First-principles data

[RPBE//rev-vdW-DF2] Ti(cyclo[CCHCHCHCH]) adsorbed on Al-terminated Al3Ti(110) (remark: the same calculation in rev-vdW-DF2 missed its lab check): formation energy with Ti(s), CH₄(g) and H₂(g) as reference states = 5.90 eV
[DFT-r2SCAN] amorphous In-Ga-Zn oxide (In:Ga:Zn = 2:2:1), Ga atom (bonded to 4 O at 1.80 to 1.86 Å) (the lower in coupling of 2 such), defect-free, quenched sample 2 (remark: such values missed their lab check; a learned potential made the glass; the sign means little, as η is near 1): nuclear quadrupole coupling constant C_Q of ⁷¹Ga = -13.9 MHz, electric-field-gradient (EFG) asymmetry η = 0.98
[DFT-r2SCAN] a-InZnO (In:Zn = 1:1), O atom (bonded to 2 In and 1 Zn; 3.14 Å from the defect) at an O vacancy holding two H (charge 0; as two H on metals; the missing O was bonded to 4 In; nearest metals In at 2.1 Å, In at 2.2 Å, In at 2.2 Å, In at 2.3 Å and Zn at 3.5 Å) (remark: not checked against measurements; a learned potential made the glass; with the core hole its sign may differ): initial-state O 1s binding energy relative to the average for oxygen in the defect-free film = -0.06 eV, initial-state ΔBE(O 1s) vs. the same atom without the defect = -0.11 eV
[rev-vdW-DF2] CCCCC on the Al-terminated (100) surface of RuAl: q_Bader(ads) = -3.24 e, work function change upon adsorption at one adsorbate per 1.07 nm² = 1.09 eV, maximum harmonic vibrational wavenumber of the adsorbate = 1766 cm⁻¹
[PBEsol on HSE06 geometries] baddeleyite (O₂Zr), V_O–V_O pair, charge +1, spin 1/2, on the O site with 4 Zr at a mean 2.21 Å and the O site with 3 Zr at a mean 2.09 Å, about C1 symmetry, nucleus: Zr with 7 O at 2.06 to 2.27 Å, 3.41 Å from the atom with the most spin: net unpaired spin inside the atomic Voronoi polyhedron = 0.006 electrons
[DFT-r2SCAN] NTa₂ (P3̄1m), H hopping between interstitial positions, highest saddle point for diffusion in the (001) plane, H coordinated by 3 Ta and 1 N: shortest hydrogen-tantalum distance = 1.81 Å, shortest hydrogen-nitrogen distance = 2.27 Å, distance from H to the nearest ideal Ta lattice site = 1.67 Å, H hop length = 1.78 Å
[ωB97M-V//ωB97X-D3(BJ)] gaseous GeMe2I, name: iododimethylgermanium: Ge 4p weight in the hole orbital created by vertical ionization = 49 %, I 5p weight in the hole orbital created by vertical ionization = 18 %, Ge 4s weight in the hole orbital created by vertical ionization = 13 %, C 2p weight in the hole orbital created by vertical ionization = 10 %, H 1s weight in the hole orbital created by vertical ionization = 5 %, root-mean-square radius of the orbital emptied on vertical ionisation = 2.0 Å
[DFT-HSE06] Pca2₁ HfO₂ with 25% Zr on the cation sites, σ = 0, single SQS configuration, Hf₂₄Zr₈O₆₄ (remark: not checked against measurements): polycrystalline bulk modulus in the Hill approximation = 219 GPa, shear modulus (Voigt–Reuss–Hill average) = 117 GPa
[TASK on r2SCAN geometries] InAs (F-43m) with Te on 1.56% of the As sites (2.8×10²⁰ cm⁻³), periodic array of neutral dopants, at the undoped r2SCAN+rVV10 lattice, no spin-orbit coupling (remark: the same calculation in HSE06 missed its lab check): calculated Δ(EC − EV) of the pristine host with the same density n of jellium-compensated electrons = -0.011 eV
[r2SCAN+rVV10//rev-vdW-DF2] reaction Ti(HN(CH3)2)(N(CH3)2)(NH2)* → Ti(N(CH3)2)(NH2)* + HN(CH3)2* on N/Ti-terminated TiN(100) (remark: the same calculation in rev-vdW-DF2 missed its lab check): reaction barrier measured from the adsorbed reactant = 0.66 eV
[r2SCAN+rVV10] a free-standing (001) film of 6 cation layers cut from polar orthorhombic (Pca21) HfO2, polar axis c, with 1 H2O taken up on each face and 1 × (H⁺ taken off on the positive face and H⁺ added on the negative face) per 26 Å² cell (remark: not checked against measurements): polar displacement at the film center normalized to the bulk value (along the bulk polar direction) = 109 %, mid-film cation–anion polar displacement (in-plane magnitude) = 0.010 Å, cation off-centring towards the positive face, measured relative to the anions at the film centre = 0.313 Å
[ωB97M-V/C-PCM//B3LYP-D4] the aqueous cleavage of the Ge-Si bond of Ge(OSiH3)2(SiH3)-SiH3 (a cluster model of SiGe under its native oxide) by water, 3 further explicit waters, in pure water, direct path with no adduct (remark: this method missed its lab check; in ωB97M-V/SMD it lies below a neighboring minimum, so is no barrier from that side): Gibbs free energy change from the isolated reactants to the second transition state (involving 2 H transfers) at 25 °C = 163.7 kJ/mol
[r2SCAN+rVV10] a-SiO₂ (4.1 OH/nm²), gain peak (mostly the Si-O stretch of OH bonded to Si; the lower in wavenumber of 2 such) in the infrared difference spectrum (after less before, reacting groups only, field normal to the surface, 20 cm-1 line width) of the step O-SiHCl2* + H2O → O-SiHCl(OH)* + HCl (earlier: SiHCl3 binds at O-H and loses Cl as HCl), 1.5 nm² surface cell (remark: such values missed their lab check in r2SCAN+rVV10; one small patch, and a learned potential made the glass; the product may have lower forms): harmonic wavenumber = 972 cm⁻¹
[r2SCAN-D4//ωB97X-D3(BJ)] the gas-phase ion-pair formation e⁻ + NiCl(OH) → NiCl⁺ + OH⁻ + e⁻ (remark: not checked against measurements): thermochemical threshold Eth(0 K) = 11.30 eV
[DFT-PBEsol] polar orthorhombic Hf₀.₅Zr₀.₅O₂ (space group 29) with cation-site Gd at 6.25% and compensating O vacancies on 1.56% of the O sublattice, σ = 0, single SQS configuration, Hf₁₅Zr₁₅Gd₂O₆₃ (remark: not checked against measurements): ε∞ (mean) = 5.26
[transition-state theory with Eckart tunneling on PBE0-D3(BJ)//ωB97X-D3(BJ)] the gas-phase oxidative addition Ir(acac)(CO) + CH3CH2I → Ir(C2H5)(acac)I(CO), acac: acetylacetonate (remark: the same calculation in ωB97M-V missed its lab check on rates; overstated, as the saddle lies below the reactants; may be far slower at low pressure; backside and radical paths weren't searched): log₁₀ of the second-order rate constant (cm³ molecule⁻¹ s⁻¹) in the infinite-pressure limit at 100 °C = -9.7, log₁₀ of the second-order rate constant (cm³ molecule⁻¹ s⁻¹) in the infinite-pressure limit at 200 °C = -9.7, log₁₀ of the second-order rate constant (cm³ molecule⁻¹ s⁻¹) in the infinite-pressure limit at 300 °C = -10.1, log₁₀ of the second-order rate constant (cm³ molecule⁻¹ s⁻¹) in the infinite-pressure limit at 400 °C = -10.8
[HISS] α-GaN, V_N–V_Ga pair, total spin moment of 1 μB in the -1 charge state and 0 μB in the -2 charge state (remark: this method missed its lab check): (1−/2−) charge transition level above the VBM = 2.26 eV, (1−/2−) charge transition level below the CBM = 1.80 eV
[DFT-r2SCAN] cubic Y2O3 (Ia-3), F migration by the vacancy mechanism, path: the lowest for long-range travel, on O's site, paired with a vacancy of O, charge +1 (remark: a rival form or path lies close; not checked against measurements): lowest principal value of the elastic dipole difference, saddle point minus orientation-averaged ground state (positive = expansive) = -6.0 eV, intermediate principal value of the saddle-point elastic dipole tensor relative to the orientation-averaged ground state (positive = expansive) = 0.5 eV, max. principal value of the migration dipole tensor, transition state minus orientational average of the ground state (> 0 for expansion) = 4.6 eV
[ωB97M-V//ωB97X-D3(BJ)] gas-phase dissociation SnEt⁻ → Sn + C2H5⁻ (remark: not checked against measurements; an atom's spin-orbit lowering may be too small): dissociation energy at 0 K = 3.16 eV
[PBE0-D3(BJ)//ωB97X-D3(BJ)] RuH(CO)⁻ formation by electron attachment to gas-phase RuH₂(CO) with loss of a neutral hydrogen atom (remark: not checked against measurements; a ground state's spin is unsure): thermochemical threshold Eth(0 K) = 1.91 eV
[CCSD(T)//PBE0-D3(BJ)] the gas-phase reaction Zn(OiPr)2 + HF → ZnF(OiPr) + iPrOH (remark: not checked against measurements; the saddle lies below the separated products; the reactants first form a complex; the barrier from the reactants' complex may be much higher): single-step enthalpy barrier at 298 K from separated reactants = -50.1 kJ/mol
[PBEsol (partly with r2SCAN force constants) + T-matrix and Boltzmann transport] GaInO₄Zn (R3m), point defect Ta_Zn, ordered cell, q = +3, no phonon-electron scattering, isotropic average (remark: the same calculation in r2SCAN missed its lab check on dopants that give free carriers; the defect's scattering is probably a little low; the real, disordered material conducts heat much less well): κL at 300 K with 1 × 10¹⁷ defects/cm³ = 23.2 W m-1 K-1, phonon heat conductivity for 1 × 10¹⁸ defects per cubic centimetre at 300 K = 23.0 W m-1 K-1, lattice thermal conductivity (LTC) with 1 × 10^19 defects/cm^3 at T = 300 K = 21.6 W m-1 K-1, κL at 300 K with 1 × 10²⁰ defects/cm³ = 15.9 W m-1 K-1, lattice part of the thermal conductivity at 300 K with 1 × 10²¹ defects per cm³ = 7.95 W m-1 K-1
[r2SCAN+rVV10] bare Cu(100) slab, reaction BuSH → SH* + C4H9* (BuSH = butanethiol), surface cell area 1.01 nm²: dTS(C–S) of the bond cleaved in the reaction = 2.53 Å, minimum possible magnitude of the transition state's imaginary frequency = 231 cm⁻¹
[DFT-HSE06] V_O defect in the interface region of a-Al₂O₃ on a-InGa₃Zn₂O₈, z = 3.2 Å into a-Al₂O₃ (z = 0 at interface 1), bonding neighbors: 4 Al (remark: one site in one model; one charge is only metastable; a lower structure may be missing; this method missed its lab check): +2/0 trap level above the valence band edge of amorphous Al₂O₃ = 3.77 eV, separation between the amorphous Al₂O₃ conduction-band edge and the +2/0 trap level, EC − Et = 1.67 eV